r2SCAN+D4 run on (C4H4N2)(I2) in P-1 finished: ΔHf = 0.09 eV atom⁻¹
r2SCAN+U run on MnFeVO4 in Imma finished: ΔHf = -2.10 eV atom⁻¹